Simulation summary

Q: What does ωB97M-V/SMD//B3LYP-D4 give for the aqueous cleavage of the Si-C bond of SiF3-CH2SiH3 (a cluster model of SiC or SiCO) by OH⁻ (3 further explicit waters, etchant at 1 mol/L, associative path) (remark: this method missed its lab check)?
A: The ΔG of the reactant complex vs. separated reactants (25 °C) is 29.9 kJ mol⁻¹, the ΔG_IM relative to the sum of the isolated reactants (adduct intermediate, T = 25 °C) is -57.3 kJ mol⁻¹, the Gibbs energy of the second transition state relative to the separated reactants (Si-O forms, Si-C breaks and H transfer, 25 °C) is 80.3 kJ/mol and the G(product complex) − G(separated reactants) at 25 °C is -147.9 kJ mol⁻¹.

Q: What does ωB97M-V/SMD//B3LYP-D4 give for the aqueous cleavage of the As-O bond of As(OH)2-OAs(OH)2 (a cluster model of the native oxide of a III-V compound of As) by water (3 further explicit waters, in pure water, associative path) (remark: this method missed its lab check)?
A: The ΔG of the reactant complex vs. separated reactants (25 °C) is 15.6 kJ mol⁻¹, the ΔG_IM relative to the sum of the isolated reactants (adduct intermediate, T = 25 °C) is 83.0 kJ mol⁻¹ and the G(product complex) − G(separated reactants) at 25 °C is 11.7 kJ mol⁻¹.

Task: estimate the ωB97M-V/C-PCM//B3LYP-D4 result for the aqueous cleavage of the Ge-Si bond of Ge(SiH3)2(OH)-SiH3 (a cluster model of SiGe) by F⁻ (3 further explicit waters, etchant at 1 mol/L, associative path) (remark: this method missed its lab check).
Answer: ΔG of the reactant complex vs. separated reactants (25 °C) 23.1 kJ mol⁻¹, Gibbs free energy of the first intermediate (adduct) relative to the separated reactants at 25 °C 32.6 kJ mol⁻¹, ΔG_TS2 relative to the free reactants (Ge-Si breaking, T = 25 °C) 136.0 kJ mol⁻¹, G(INT2) − G(separated reactants) at 25 °C (bond broken, new group on the center) 122.2 kJ mol⁻¹, ΔG‡ for H transfer via TS3 measured from the separated reactants at 25 °C 134.7 kJ mol⁻¹ and G(product complex) − G(separated reactants) at 25 °C 22.5 kJ mol⁻¹

Q: What does PBE0-D3(BJ)/SMD//B3LYP-D4 give for the aqueous cleavage of the Si-O bond of SiF3-OSO2OH (a cluster model of SiO2 in sulfuric acid) by HF (3 additional explicit H₂O, etchant at 1 mol L⁻¹, associative reaction path) (remark: this method missed its lab check)?
A: The ΔG of the reactant complex vs. separated reactants (25 °C) is -42.2 kJ mol⁻¹, the free energy of activation from the separated reactants to the first transition state at 25 °C (Si–F bond formation with 2 hydrogen transfers) is -19.3 kJ mol⁻¹, the ΔG_IM relative to the sum of the isolated reactants (adduct intermediate, T = 25 °C) is -56.5 kJ mol⁻¹ and the G(product complex) − G(separated reactants) at 25 °C is -56.8 kJ mol⁻¹.

Q: What does ωB97M-V/C-PCM//B3LYP-D4 give for aqueous Si–Br bond breaking by H2O with HF as promoter in SiH2(SiH3)–Br (cluster model for Si following halogen-based etching) (3 additional explicit H₂O, etchant at 1 mol L⁻¹, associative reaction path) (remark: this method missed its lab check)?
A: The ΔG of the reactant complex vs. separated reactants (25 °C) is 30.0 kJ mol⁻¹, the ΔG_IM relative to the sum of the isolated reactants (adduct intermediate, T = 25 °C) is 14.4 kJ mol⁻¹, the ΔG‡ of TS2 (Si–Br scission with 2 H transfers, 25 °C) measured from the separated reactants is 21.1 kJ mol⁻¹ and the G(product complex) − G(separated reactants) at 25 °C is 4.4 kJ mol⁻¹.

Task: estimate the r2SCAN-D4/SMD//B3LYP-D4 result for the reaction of liquid water with Si(GeH3)(OH)2-H (a cluster model of SiGe) that breaks the Si-H bond (associative mechanism, in pure water, 3 extra water molecules treated explicitly) (remark: this method missed its lab check).
Answer: ΔG of the reactant complex vs. separated reactants (25 °C) 2.5 kJ mol⁻¹, ΔG_IM relative to the sum of the isolated reactants (adduct intermediate, T = 25 °C) 74.2 kJ mol⁻¹, ΔG_TS2 (Si-H breaking + H transfer, T = 25 °C, relative to the free reactants) 73.8 kJ mol⁻¹ and G(product complex) − G(separated reactants) at 25 °C -74.7 kJ mol⁻¹

Task: estimate the ωB97M-V/SMD//B3LYP-D4 result for the aqueous WO2(OH)-OWO2OH + HBr reaction (W–O cleavage, WO3 cluster model) (reactants plus 3 explicit H2O, preformed etchant complex conc. 1 M, incoming group attaches to the metal first) (remark: this method missed its lab check; includes the metal's uptake of water; the metal may hold too few waters; forms with a further bridge, which can be much lower, were left out).
Answer: ΔG of the reactant complex vs. separated reactants (25 °C) -17.9 kJ mol⁻¹, ΔG_TS1 relative to the sum of the isolated reactants (W–Br bond making, T = 25 °C) 25.4 kJ mol⁻¹, ΔG of the intermediate vs. separated reactants (bond intact, new ligand other than H2O on the metal, 25 °C) -20.1 kJ mol⁻¹, ΔG_TS2 relative to the free reactants (W-O breaking, T = 25 °C) 13.5 kJ mol⁻¹ and G(product complex) − G(separated reactants) at 25 °C -7.2 kJ mol⁻¹

Task: estimate the ωB97M-V/C-PCM//B3LYP-D4 result for the aqueous cleavage of the In-O bond of In(OH)2(H2O)-OSi(OH)3 (a cluster model of a silicate of In) by acid hydrolysis with H3O⁺ (hydrolysis in 1 M etchant with 3 extra explicit solvent waters) (remark: this method missed its lab check; includes the metal's uptake of water; the metal may hold too few waters; forms with a further bridge, which can be much lower, were left out).
Answer: ΔG of the reactant complex vs. separated reactants (25 °C) -71.8 kJ mol⁻¹, ΔG(separated reactants → TS) at 25 °C for In–O rupture -25.8 kJ mol⁻¹ and G(product complex) − G(separated reactants) at 25 °C -22.0 kJ mol⁻¹

Q: What does ωB97M-V/SMD//B3LYP-D4 give for the aqueous cleavage of the Si-Si bond of SiH-Si across the dimer of a nine-atom cage cut from Si(100) and capped with H (a cluster model of silicon) by water (+3 explicit H2O, pure H2O, direct, no adduct) (remark: this method missed its lab check)?
A: The ΔG of the reactant complex vs. separated reactants (25 °C) is 21.5 kJ mol⁻¹, the Gibbs free energy of TS1 (Si–O formation, Si–Si cleavage and H transfer) relative to the separated reactants at 25 °C is 96.8 kJ mol⁻¹, the ΔG of the intermediate vs. separated reactants (bond broken, new group bound to the center, 25 °C) is 90.1 kJ mol⁻¹, the free energy of the second transition state (2 hydrogen transfers) with respect to the isolated reactants at 25 °C is 95.3 kJ mol⁻¹ and the G(product complex) − G(separated reactants) at 25 °C is -34.4 kJ mol⁻¹.

Task: estimate the ωB97M-V/SMD//B3LYP-D4 result for HF2⁻ attack on cluster-modeled low-k organosilicate (Si(OSiH3)2(OH)-CH3) in water with Si-C bond rupture (3 additional explicit H₂O, etchant at 1 mol L⁻¹, associative reaction path) (remark: this method missed its lab check).
Answer: ΔG of the reactant complex vs. separated reactants (25 °C) 24.3 kJ mol⁻¹, Gibbs free energy difference ΔG at 25 °C of transition state 1 (Si-F formation accompanied by H transfer) with respect to the sum of the isolated reactants 78.7 kJ mol⁻¹, ΔG_IM relative to the sum of the isolated reactants (adduct intermediate, T = 25 °C) 51.3 kJ mol⁻¹, free energy of the second transition state (Si–C bond breaking and hydrogen transfer) relative to the isolated reactants at 25 °C 158.8 kJ mol⁻¹ and G(product complex) − G(separated reactants) at 25 °C -77.4 kJ mol⁻¹

Task: estimate the LC-ωPBE-D3(BJ)/SMD//B3LYP-D4 result for the aqueous InCl2(H2O)-NH2 + HF reaction (In–N cleavage, InN cluster model) (plus 3 explicit H2O, etchant conc. 1 M, route beginning with attachment of the incoming group to the metal) (remark: this method missed its lab check; includes the metal's uptake of water; the metal may hold too few waters).
Answer: ΔG of the reactant complex vs. separated reactants (25 °C) -28.5 kJ mol⁻¹, ΔG_TS1 relative to the sum of the isolated reactants (In–F bond making, T = 25 °C) 5.7 kJ mol⁻¹, ΔG of the intermediate vs. separated reactants (bond intact, new ligand other than H2O on the metal, 25 °C) -32.1 kJ mol⁻¹, ΔG_TS2 relative to the free reactants (In-N breaking, T = 25 °C) 30.2 kJ mol⁻¹ and G(product complex) − G(separated reactants) at 25 °C -6.2 kJ mol⁻¹

Task: estimate the DLPNO-CCSD(T)/CBS//B3LYP-D4 plus ωB97M-V/SMD solvation result for OH⁻-induced Si–Si cleavage of SiH2(OH)-SiH2OH in water (cluster model for Si) (3 additional explicit H₂O, etchant at 1 mol L⁻¹, associative reaction path) (remark: this method missed its lab check).
Answer: ΔG of the reactant complex vs. separated reactants (25 °C) -18.2 kJ mol⁻¹, Gibbs free energy difference ΔG at 25 °C of transition state 1 (Si-O formation accompanied by H transfer) with respect to the sum of the isolated reactants 27.5 kJ mol⁻¹, Gibbs free energy of the first intermediate (adduct) relative to the separated reactants at 25 °C 13.3 kJ mol⁻¹, Gibbs free energy of TS2 (Si–Si bond cleavage) relative to the separated reactants at 25 °C 35.4 kJ mol⁻¹, G(INT2) − G(separated reactants) at 25 °C (bond broken, new group on the center) 2.1 kJ mol⁻¹ and ΔG‡ for H transfer via TS3 measured from the separated reactants at 25 °C 8.9 kJ mol⁻¹

Q: What does LC-ωPBE-D3(BJ)/SMD//B3LYP-D4 give for the aqueous cleavage of the Si-N bond of Si(NH2)2(OH)-NHSiH3 (a cluster model of silicon nitride) by HF with H3PO4 (3 further explicit waters, etchant at 1 mol/L, its parts already together, associative path) (remark: this method missed its lab check)?
A: The ΔG of the reactant complex vs. separated reactants (25 °C) is -0.7 kJ mol⁻¹, the Gibbs free energy of the first intermediate (adduct) relative to the separated reactants at 25 °C is -80.2 kJ mol⁻¹, the Gibbs free energy of TS2 (Si–O bond formation) relative to the separated reactants at 25 °C is -50.4 kJ mol⁻¹, the ΔG(separated reactants → adduct Int2) at 25 °C is -69.0 kJ mol⁻¹, the ΔG(separated reactants → adduct IM3) at 25 °C is -109.8 kJ mol⁻¹ and the fourth transition-state free energy with respect to infinitely separated reactants (silicon–nitrogen bond cleavage, 25 °C) is -78.9 kJ mol⁻¹.

Q: What does ωB97M-V/SMD//B3LYP-D4 give for the oxidative attack of aqueous H2O2, together with HF, on the Si–Ge bond of the SiGe model cluster Si(GeH3)(OH)2-GeH3 (3 additional explicit water molecules, 1 M preassociated etchant, stepwise oxidation) (remark: this method missed its lab check)?
A: The ΔG of the reactant complex vs. separated reactants (25 °C) is 13.2 kJ mol⁻¹, the free energy of activation from the separated reactants to the first transition state at 25 °C (Si–O bond formation with 3 hydrogen transfers) is 79.9 kJ mol⁻¹, the ΔG_IM relative to the sum of the isolated reactants (adduct intermediate, T = 25 °C) is 50.3 kJ mol⁻¹, the ΔG‡ of TS2 measured from the separated reactants at 25 °C (Ge–O formation with Si–Ge and O–O scission and H transfer) is 92.1 kJ mol⁻¹ and the G(product complex) − G(separated reactants) at 25 °C is -461.2 kJ mol⁻¹.

Q: What does LC-ωPBE-D3(BJ)/SMD//B3LYP-D4 give for the aqueous Y(OH)F(H2O)-OY(OH)2(H2O) + OH⁻ reaction (Y–O cleavage, Y2O3 cluster model) (hydrolysis in 1 M etchant with 3 extra explicit solvent waters) (remark: this method missed its lab check; includes the metal's uptake of water; the metal may hold too few waters; forms with a further bridge, which can be much lower, were left out)?
A: The ΔG of the reactant complex vs. separated reactants (25 °C) is -74.9 kJ mol⁻¹, the ΔG(separated reactants → TS) at 25 °C for Y–O rupture is -36.9 kJ mol⁻¹ and the G(product complex) − G(separated reactants) at 25 °C is -41.0 kJ mol⁻¹.

Task: estimate the r2SCAN-D4/SMD//B3LYP-D4 result for the reaction of PO(OH)2-OPO(OH)2 (phosphosilicate glass model cluster) with HF in water to break the P–O bond (3 additional explicit H₂O, etchant at 1 mol L⁻¹, associative reaction path) (remark: this method missed its lab check).
Answer: ΔG of the reactant complex vs. separated reactants (25 °C) -33.6 kJ mol⁻¹, Gibbs free energy difference ΔG at 25 °C of transition state 1 (P-F formation accompanied by H transfer) with respect to the sum of the isolated reactants 50.9 kJ mol⁻¹, Gibbs free energy of the first intermediate (adduct) relative to the separated reactants at 25 °C 23.8 kJ mol⁻¹, ΔG(separated reactants → adduct Int2) at 25 °C 4.7 kJ mol⁻¹, ΔG‡ for P-O cleavage with H transfer via TS3 measured from the separated reactants at 25 °C 3.1 kJ mol⁻¹ and G(product complex) − G(separated reactants) at 25 °C -60.5 kJ mol⁻¹

Q: What does PBE0-D3(BJ)/SMD//B3LYP-D4 give for the cleavage of the Si–Ge bond by aqueous F⁻ in the SiHF2-GeH3 cluster model of SiGe (3 additional explicit H₂O, etchant at 1 mol L⁻¹, associative reaction path) (remark: this method missed its lab check)?
A: The ΔG of the reactant complex vs. separated reactants (25 °C) is 45.3 kJ mol⁻¹, the Gibbs free energy of the first intermediate (adduct) relative to the separated reactants at 25 °C is -8.5 kJ mol⁻¹, the ΔG(separated reactants → adduct Int2) at 25 °C is 27.2 kJ mol⁻¹, the G_rel of the 3rd TS (Si-Ge bond-breaking step, T = 25 °C, zero at isolated reactants) is 39.5 kJ mol⁻¹, the free-energy change for forming the third intermediate (cleaved bond, new group at the reaction centre) from the separated reactants at 25 °C is 14.6 kJ mol⁻¹ and the G(product complex) − G(separated reactants) at 25 °C is -96.7 kJ mol⁻¹.

Task: estimate the LC-ωPBE-D3(BJ)/SMD//B3LYP-D4 result for the aqueous cleavage of the Ge-O bond of GeH2(GeH3)-OH (a cluster model of germanium) by HF2⁻ (3 additional explicit H₂O, etchant at 1 mol L⁻¹, associative reaction path) (remark: this method missed its lab check).
Answer: ΔG of the reactant complex vs. separated reactants (25 °C) 21.8 kJ mol⁻¹, ΔG_IM relative to the sum of the isolated reactants (adduct intermediate, T = 25 °C) 31.4 kJ mol⁻¹ and G(product complex) − G(separated reactants) at 25 °C 12.5 kJ mol⁻¹

Q: What does DLPNO-CCSD(T)/CBS//B3LYP-D4 plus ωB97M-V/SMD solvation give for Si–Cl bond cleavage in SiH3-Cl by F⁻ in aqueous solution (3 additional explicit H₂O, etchant at 1 mol L⁻¹, associative reaction path) (remark: this method missed its lab check)?
A: The ΔG of the reactant complex vs. separated reactants (25 °C) is 31.4 kJ mol⁻¹, the ΔG_IM relative to the sum of the isolated reactants (adduct intermediate, T = 25 °C) is -26.8 kJ mol⁻¹ and the G(product complex) − G(separated reactants) at 25 °C is -32.5 kJ mol⁻¹.

Q: What does r2SCAN-D4/SMD//B3LYP-D4 give for the aqueous Si(CH3)(NH2)2-NHSiH3 + OH⁻ reaction (Si–N cleavage, SiCN cluster model) (3 additional explicit H₂O, etchant at 1 mol L⁻¹, associative reaction path) (remark: this method missed its lab check)?
A: The ΔG of the reactant complex vs. separated reactants (25 °C) is 22.8 kJ mol⁻¹, the ΔG_TS1 relative to the sum of the isolated reactants (Si–O bond making, T = 25 °C) is 61.5 kJ mol⁻¹, the ΔG_IM relative to the sum of the isolated reactants (adduct intermediate, T = 25 °C) is 49.5 kJ mol⁻¹, the free energy of the second transition state (Si–N bond breaking and hydrogen transfer) with respect to the isolated reactants at 25 °C is 63.6 kJ mol⁻¹ and the G(product complex) − G(separated reactants) at 25 °C is -27.9 kJ mol⁻¹.

Q: What does ωB97M-V/SMD//B3LYP-D4 give for aqueous-phase Si–N bond breaking by HF in silicon nitride modeled by the Si(NH2)2F-NH2 cluster (3 additional explicit H₂O, etchant at 1 mol L⁻¹, associative reaction path) (remark: this method missed its lab check)?
A: The ΔG of the reactant complex vs. separated reactants (25 °C) is 14.5 kJ mol⁻¹, the ΔG_TS1 relative to the sum of the isolated reactants (Si–F bond making, T = 25 °C) is 20.3 kJ mol⁻¹, the Gibbs free energy of the first intermediate (adduct) relative to the separated reactants at 25 °C is -44.4 kJ mol⁻¹, the ΔG(separated reactants → adduct Int2) at 25 °C is -45.1 kJ mol⁻¹, the ΔG_TS2 relative to the free reactants (Si-N breaking, T = 25 °C) is -21.4 kJ mol⁻¹ and the G(product complex) − G(separated reactants) at 25 °C is -128.2 kJ mol⁻¹.

Task: estimate the ωB97M-V/SMD//B3LYP-D4 result for the aqueous cleavage of the Al-Sb bond of Al(OH)2(H2O)-SbH2 (a cluster model of AlSb) by OH⁻ (3 further explicit waters, etchant at 1 mol/L, hydrolysis) (remark: this method missed its lab check; includes the metal's uptake of water; the metal may hold too few waters).
Answer: ΔG of the reactant complex vs. separated reactants (25 °C) -63.7 kJ mol⁻¹, Gibbs energy of the first transition state relative to the separated reactants (Al-Sb breaks, 25 °C) -60.6 kJ/mol, Gibbs energy of the intermediate relative to the separated reactants (with the bond broken and no new group other than water on the metal, 25 °C) -72.9 kJ/mol, ΔG‡(TS2, H transfer) measured from the separated reactants at 25 °C -62.1 kJ mol⁻¹ and G(product complex) − G(separated reactants) at 25 °C -135.7 kJ mol⁻¹

Task: estimate the ωB97M-V/SMD//B3LYP-D4 result for the aqueous Si(OSiH3)3-OH + NH2O⁻ reaction (Si–O cleavage, SiO2 cluster model) (3 additional explicit H₂O, etchant at 1 mol L⁻¹, associative reaction path) (remark: this method missed its lab check).
Answer: ΔG of the reactant complex vs. separated reactants (25 °C) -24.1 kJ mol⁻¹, ΔG_TS1 relative to the sum of the isolated reactants (Si–O bond making, T = 25 °C) 25.9 kJ mol⁻¹, Gibbs free energy of the first intermediate (adduct) relative to the separated reactants at 25 °C -9.0 kJ mol⁻¹, Gibbs free energy of TS2 (Si–O bond formation) relative to the separated reactants at 25 °C 37.0 kJ mol⁻¹, ΔG(separated reactants → adduct Int2) at 25 °C 16.1 kJ mol⁻¹ and ΔG‡ for Si-O cleavage with H transfer via TS3 measured from the separated reactants at 25 °C 28.8 kJ mol⁻¹

Task: estimate the LC-ωPBE-D3(BJ)/SMD//B3LYP-D4 result for Ge-Ge bond cleavage by F⁻ in the germanium cluster model GeH(GeH3)2-GeH3 in water (1 M etchant, +3 explicit H2O, direct reaction, no adduct formed) (remark: this method missed its lab check).
Answer: ΔG of the reactant complex vs. separated reactants (25 °C) 34.9 kJ mol⁻¹, ΔG‡ of the first step (concerted Ge–F formation and Ge–Ge cleavage) measured from the separated reactants at 25 °C 164.3 kJ mol⁻¹, ΔG of the intermediate vs. separated reactants (bond broken, new group bound to the center, 25 °C) 161.0 kJ mol⁻¹, ΔG‡ of TS2 (Ge–O bond making with H transfer, 25 °C) measured from the separated reactants 174.2 kJ mol⁻¹ and G(product complex) − G(separated reactants) at 25 °C 79.9 kJ mol⁻¹

Task: estimate the DLPNO-CCSD(T)/CBS//B3LYP-D4 plus ωB97M-V/SMD solvation result for the cleavage of the Si–O bond by aqueous F⁻ in the Si(OH)F2-OSiH3 cluster model of SiO2 (2 additional explicit H₂O, etchant at 1 mol L⁻¹, associative reaction path) (remark: this method missed its lab check).
Answer: ΔG of the reactant complex vs. separated reactants (25 °C) -6.0 kJ mol⁻¹, ΔG_TS1 relative to the sum of the isolated reactants (Si–F bond making, T = 25 °C) 5.0 kJ mol⁻¹, Gibbs free energy of the first intermediate (adduct) relative to the separated reactants at 25 °C -28.8 kJ mol⁻¹, ΔG(separated reactants → adduct Int2) at 25 °C 8.5 kJ mol⁻¹, Gibbs free energy of the third transition state (Si–O cleavage with 2 H transfers) relative to the separated reactants at 25 °C 58.1 kJ mol⁻¹ and G(product complex) − G(separated reactants) at 25 °C -24.8 kJ mol⁻¹

Task: estimate the LC-ωPBE-D3(BJ)/SMD//B3LYP-D4 result for Si(CH3)2(OH)–CH3 + F⁻(aq) (Si–C cleavage, low-k OSG cluster model) (1 M etchant, +3 explicit H2O, direct reaction, no adduct formed) (remark: this method missed its lab check).
Answer: ΔG of the reactant complex vs. separated reactants (25 °C) 29.7 kJ mol⁻¹, Gibbs energy of the transition state relative to the separated reactants (Si-F forms, Si-C breaks and H transfer, 25 °C) 186.8 kJ/mol and G(product complex) − G(separated reactants) at 25 °C -50.1 kJ mol⁻¹

Task: estimate the LC-ωPBE-D3(BJ)/SMD//B3LYP-D4 result for the aqueous cleavage of the Ga-As bond of Ga(OH)2(H2O)-AsH2 (a cluster model of GaAs) by H3PO4 (2 further explicit waters, etchant at 1 mol/L, a path on which the metal first binds the new group) (remark: this method missed its lab check; includes the metal's uptake of water; the metal may hold too few waters).
Answer: ΔG of the reactant complex vs. separated reactants (25 °C) -24.2 kJ mol⁻¹, ΔG_TS1 relative to the sum of the isolated reactants (Ga–O bond making, T = 25 °C) 15.1 kJ mol⁻¹, ΔG for forming the first intermediate, with the bond unbroken and a new non-water ligand on the metal, from the separate reactants at 25 °C -33.5 kJ mol⁻¹, free energy of the second transition state (2 hydrogen transfers) with respect to the isolated reactants at 25 °C 16.6 kJ mol⁻¹, G_rel of intermediate 2 after coordination of a new non-water ligand to the metal and before bond cleavage (25 °C, reference: separated reactants) -27.5 kJ mol⁻¹ and G(product complex) − G(separated reactants) at 25 °C -20.4 kJ mol⁻¹

Q: What does ωB97M-V/C-PCM//B3LYP-D4 give for hydrolytic cleavage of the gallium–arsenic bond of the GaAs model compound Ga(OH)2(H2O)-AsH2 by H2O in an aqueous medium (neat H₂O, hydrolytic route, 6 added explicit H₂O) (remark: this method missed its lab check; includes the metal's uptake of water; the metal may hold too few waters)?
A: The ΔG of the reactant complex vs. separated reactants (25 °C) is -20.7 kJ mol⁻¹, the relative Gibbs free energy of transition state 1 (H transfer, 25 °C, separated reactants = 0) is 74.5 kJ mol⁻¹, the Gibbs free energy of the intermediate (bond intact, no new ligand other than water on the metal) relative to the separated reactants at 25 °C is 22.2 kJ mol⁻¹ and the G(product complex) − G(separated reactants) at 25 °C is -2.1 kJ mol⁻¹.

Q: What does r2SCAN-D4/SMD//B3LYP-D4 give for the aqueous Si(OH)3-NHSi(CH3)3 + HF2⁻ reaction (Si–N cleavage, SiCN cluster model) (3 additional explicit H₂O, etchant at 1 mol L⁻¹, associative reaction path) (remark: this method missed its lab check)?
A: The ΔG of the reactant complex vs. separated reactants (25 °C) is 4.6 kJ mol⁻¹, the ΔG_TS1 relative to the sum of the isolated reactants (Si–F bond making, T = 25 °C) is 38.1 kJ mol⁻¹, the ΔG_IM relative to the sum of the isolated reactants (adduct intermediate, T = 25 °C) is -9.8 kJ mol⁻¹, the ΔG_TS2 relative to the free reactants (Si-N breaking, T = 25 °C) is -2.2 kJ mol⁻¹ and the G(product complex) − G(separated reactants) at 25 °C is -39.6 kJ mol⁻¹.

Task: estimate the PBE0-D3(BJ)/SMD//B3LYP-D4 result for breaking of the Hf–O bond in the HfO2 model compound Hf(OH)3-OHf(OH)3 by the HO2⁻ ion (its O–O bond remaining unbroken) under aqueous conditions (plus 3 explicit H2O, etchant conc. 1 M, route beginning with attachment of the incoming group to the metal) (remark: this method missed its lab check; includes the metal's uptake of water; the metal may hold too few waters; forms with a further bridge, which can be much lower, were left out).
Answer: ΔG of the reactant complex vs. separated reactants (25 °C) -86.6 kJ mol⁻¹, ΔG for forming the first intermediate, with the bond unbroken and a new non-water ligand on the metal, from the separate reactants at 25 °C -117.5 kJ mol⁻¹, G_rel of intermediate 2 after coordination of a new non-water ligand to the metal and before bond cleavage (25 °C, reference: separated reactants) -117.7 kJ mol⁻¹, G_rel of the 3rd TS (Hf-O bond-breaking step, T = 25 °C, zero at isolated reactants) -62.9 kJ mol⁻¹ and G(product complex) − G(separated reactants) at 25 °C -75.8 kJ mol⁻¹

Task: estimate the ωB97M-V/C-PCM//B3LYP-D4 result for aqueous-phase OH⁻ attack cleaving the B–O linkage of a B(OH)F-OSi(OH)3 cluster representing borosilicate glass (3 additional explicit H₂O, etchant at 1 mol L⁻¹, associative reaction path) (remark: this method missed its lab check).
Answer: ΔG of the reactant complex vs. separated reactants (25 °C) -38.7 kJ mol⁻¹, Gibbs free energy difference ΔG at 25 °C of transition state 1 (B-O formation accompanied by H transfer) with respect to the sum of the isolated reactants -18.6 kJ mol⁻¹, ΔG_IM relative to the sum of the isolated reactants (adduct intermediate, T = 25 °C) -76.7 kJ mol⁻¹, ΔG_TS2 relative to the free reactants (B-O breaking, T = 25 °C) -11.7 kJ mol⁻¹ and G(product complex) − G(separated reactants) at 25 °C -66.8 kJ mol⁻¹

Q: What does ωB97M-V/SMD//B3LYP-D4 give for the oxidation of the Si–Ge bond in the SiGe cluster model Si(GeH3)2(OH)-GeH3 by H2O2 in aqueous solution (stepwise oxidative pathway, 1 M etchant, 3 added explicit waters) (remark: this method missed its lab check)?
A: The ΔG of the reactant complex vs. separated reactants (25 °C) is 20.8 kJ mol⁻¹, the Gibbs free energy of the first intermediate (adduct) relative to the separated reactants at 25 °C is 80.2 kJ mol⁻¹, the ΔG‡(TS2, H transfer) measured from the separated reactants at 25 °C is 84.0 kJ mol⁻¹, the ΔG(separated reactants → adduct Int2) at 25 °C is 70.3 kJ mol⁻¹, the Gibbs energy of the third transition state relative to the separated reactants (Ge-O forms, Si-Ge breaks, O-O breaks and 3 H transfers, 25 °C) is 91.2 kJ/mol and the G(product complex) − G(separated reactants) at 25 °C is -428.9 kJ mol⁻¹.